Within DFT-HSE06, F-43m CuI(100) on F-43m ZnTe(100), fit 2 (remark: not checked against measurements) is found to have a barrier height for holes going from CuI to ZnTe of 0.42 eV and a barrier height for electrons going from ZnTe to CuI of 0.93 eV.
LiNbO<sub>3</sub>(11−20) with a Rh(001) overlayer was studied in r²SCAN+rVV10, where its interface distance d<sub>int</sub> equals 1.55 angstrom.
Within r²SCAN+rVV10, HfS3 on GeH (remark: unreliable, as it has next to no gap) is found to have an E<sub>bind</sub> of 10.00 meV/Å^2, a vertical distance between the layers of 2.598 angstrom and an interface dipole energy of -0.04 eV.
tetragonal ZrO<sub>2</sub>(001) on top of ScF<sub>3</sub>(100) was studied in r²SCAN+rVV10 with HSE06 band edges, where its barrier height for holes going from ZrO<sub>2</sub> to ScF<sub>3</sub> equals 1.71 eV and its barrier height for electrons going from ScF<sub>3</sub> to ZrO<sub>2</sub> equals -1.39 eV.
Within r²SCAN+rVV10, a bilayer of PdTe is found to have an interlayer normal stiffness of 157.3 GPa/nm, an interfacial shear stiffness of 46.3 GPa/nm and a vdW gap between facing atomic planes of 2.611 angstrom.
CdTe(110) with a LaSn<sub>3</sub>(110) overlayer was studied in r²SCAN+rVV10, where its d<sub>min</sub> (film–substrate) equals 2.82 angstrom and its interface dipole potential equals -0.88 eV.
CuAlS<sub>2</sub>(101) with a rhombohedral BaTiO<sub>3</sub>(11-20) overlayer was studied in r²SCAN+rVV10, where its separation work equals 1.40 J/m^2, its d<sub>min</sub> (film–substrate) equals 1.77 angstrom and its interface dipole potential equals -2.33 eV.
Within r²SCAN with HSE06 band edges, the crystalline Hf<sub>3</sub>MoC<sub>4</sub>–a-ZrO<sub>2</sub> interface, with 2 interfacial O atoms per nm² (remark: a learned potential made the glass; doubtful) is found to have a Φ<sub>Bp</sub> of 3.025 eV.
Within dielectric-dependent PBE0, amorphous Ti0.8Ga0.2O1.63N0.18 on 4H-SiC (remark: a learned potential made the glass) is found to have a theoretical dielectric film band gap (E<sub>g</sub>) of 4.300 eV.
Within DFT-r2SCAN, In<sub>2</sub>AsP covered by a-Ta<sub>0.6</sub>Si<sub>0.4</sub>O<sub>2.3</sub> (remark: a learned potential made the glass; this method failed its lab check) is found to have a volumetric mass density of the gate dielectric of 5.042 g cm⁻³ and an ε<sub>∞</sub> of the gate dielectric of 3.119.
Within DFT-r2SCAN, the crystalline Ta<sub>3</sub>ScC<sub>4</sub>–a-Al<sub>2</sub>O<sub>3</sub> interface, with 2 interfacial O atoms per nm² (remark: a learned potential made the glass) is found to have a vacuum work function of the separated metal slab of 5.385 eV and a work of adhesion W<sub>ad</sub> for rigid separation of 2.747 J/m^2.
P63/mmc BN(0001) on F-43m SiC(110) was studied in r²SCAN+rVV10 with HSE06 band edges, where its barrier height for holes going from BN to SiC equals -0.37 eV and its barrier height for electrons going from SiC to BN equals 2.93 eV.
Cu3Au(111) on BaSO4(100) (baryte structure) was studied in r²SCAN+rVV10 (remark: this method failed a lab check: a work of adhesion's change between two substrates), where its ideal work of separation (W<sub>sep</sub>) equals 0.46 J/m^2, its interfacial work of adhesion (bounded above by 2γ of the metal) equals 0.46 J/m^2 and its wetting angle θ equals 136 deg.
Within r²SCAN with HSE06 band edges, the YTe/6H-SiC(0001) interface (remark: this method failed its lab check) is found to have a Φ<sub>Bn</sub> of 0.43 eV and a Φ<sub>Bp</sub> of 2.48 eV.
the GaAsSb (Sb content 43.75%)/GaPSb (Sb content 68.75%) interface (substrate: InP(001)) was studied in HSE06 + SOC, where its barrier height for holes going from GaAs<sub>0.5625</sub>Sb<sub>0.4375</sub> to GaP<sub>0.3125</sub>Sb<sub>0.6875</sub> equals -0.105 eV and its theoretical energy gap of GaAs<sub>0.5625</sub>Sb<sub>0.4375</sub> equals 0.690 eV.
Sn(100) with a Sb<sub>2</sub>Te(0001) overlayer was studied in r²SCAN+rVV10, where its separation work equals 0.52 J/m^2, its d<sub>min</sub> (film–substrate) equals 3.06 angstrom and its Φ(Sb<sub>2</sub>Te) − Φ(Sn) equals 0.20 eV.
Within r²SCAN with HSE06 band edges, the ScAu/β-Ga<sub>2</sub>O<sub>3</sub>(001) interface (remark: this method failed its lab check) is found to have a Φ<sub>Bn</sub> of -0.04 eV and a Φ<sub>Bp</sub> of 4.23 eV.
the Er<sub>3</sub>Si<sub>5</sub>/Si(110) interface, with segregated Be was studied in DFT-r2SCAN, where its interface energy equals 0.49 J/m^2.
Cl as an interstitial at the interface of NiGe(010) on Ge(001) (1.55×10¹⁴ per cm²) was studied in DFT-HSE06 (remark: another sort of site lies lower; a nearly equal site gives another shift; a lone dopant may differ; an idealized interface; the same calculation in r2SCAN failed its lab check), where its solute partitioning energy from germanium into NiGe equals 1.32 eV.
TaVO<sub>5</sub>(010) with a PrH<sub>2</sub>(111) overlayer was studied in r²SCAN+rVV10 (remark: this method failed a lab check: work of separation), where its separation work equals 1.63 J/m^2.
Within r²SCAN with HSE06 band edges, the Ir<sub>2</sub>Si/Si(001) interface, with segregated In (remark: this method failed its lab check) is found to have a Φ<sub>Bn</sub> of 0.66 eV and a Φ<sub>Bp</sub> of 0.46 eV.
the VP/O-terminated diamond(111) interface was studied in r²SCAN with HSE06 band edges (remark: this method failed its lab check), where its Φ<sub>Bn</sub> equals 3.34 eV and its Φ<sub>Bp</sub> equals 1.96 eV.
the MgSe/Hg<sub>0.25</sub>Mg<sub>0.75</sub>S<sub>0.5625</sub>Se<sub>0.4375</sub> interface (substrate: InP(001)) was studied in HSE06 + SOC, where its barrier height for electrons going from MgSe to Hg<sub>0.25</sub>Mg<sub>0.75</sub>S<sub>0.5625</sub>Se<sub>0.4375</sub> equals -0.810 eV, its barrier height for holes going from MgSe to Hg<sub>0.25</sub>Mg<sub>0.75</sub>S<sub>0.5625</sub>Se<sub>0.4375</sub> equals -0.255 eV, its theoretical energy gap of MgSe equals 3.524 eV and its theoretical energy gap of Hg<sub>0.25</sub>Mg<sub>0.75</sub>S<sub>0.5625</sub>Se<sub>0.4375</sub> equals 2.459 eV.
Within r²SCAN+rVV10, P-3m1 Co2AlSi2(01-11) on P-62m TaN(10-11) is found to have a separation work of 2.81 J/m^2, a d<sub>min</sub> (film–substrate) of 1.77 angstrom and a Φ(Co<sub>2</sub>AlSi<sub>2</sub>) − Φ(TaN) of 0.44 eV.